Calculated properties

Calculations on the complex of Rh(C2H5)3 with Zn(C2H5)Cl formed when Rh(C2H5)2Cl and Zn(C2H5)2 exchange ligands in the gas phase (singlet spin state) with ωB97X-D3(BJ) yield a Rh-Cl distance (bond that the reaction breaks) of 2.56 Å, a Rh-Cl Mayer bond order (bond that the reaction breaks) of 0.42, a Zn-C distance (bond that the reaction breaks) of 2.59 Å, a Zn-C Mayer bond order (bond that the reaction breaks) of 0.17, a Rh-C distance (bond that the reaction forms) of 2.02 Å and a Rh-C Mayer bond order (bond that the reaction forms) of 0.85.